Computed values

liberite (lithium beryllium silicate) (temperature: 300) was studied in HSE, where its BTE-predicted c-direction phonon thermal conductivity κph at 300 K in HSE06 equals 25.92 W/mK.
Within r²SCAN, HgMn2S3 in P3m1 (temperature: 300) is found to have a τ_4ph⁻¹/τ_tot⁻¹ for heat-carrying modes (r2SCAN-BTE, T = 300 K) of 25.5 % and a Λ50 at 300 K (phonon BTE, r2SCAN) of 8.6 nm.
Within the Boltzmann equation for a metal (r2SCAN, scaled by Ziman's formula, with PBEsol's spin-orbit correction), Os8Hf7Sc in P4/mmm is found to have a phonon-limited resistivity at 77 K from the Ziman formula (r2SCAN, including any spin-orbit correction) of 0.57 micro-ohm cm.
Within r²SCAN, the (20-1) surface of LuCu6Ta7O22 in C2 (remark: may be polar) is found to have a γ_surf of 1.0 J/m2.
Within phonons at Γ and the response to a field (r2SCAN), Hg3Sr3Sb4 in I-43d (temperature: 300, bands: hse06, carriers: electrons, doping: 19) is found to have an ε_static as supplied to AMSET of 41.4 and an effective POP energy of 11 meV.
Within r2SCAN+rVV10, GeSiBr(01-11) surface in P-3m1 (remark: may be polar) is found to have a γ_surf of 0.8 J/m2.
AlNOF4 in Pmmn was studied in r2SCAN+rVV10, where its atomic volume equals 11 Å^3/atom.
Within r²SCAN, BaLaAlSiO6 in F-43m is found to have a formation energy from the elements of -3.2 eV per atom.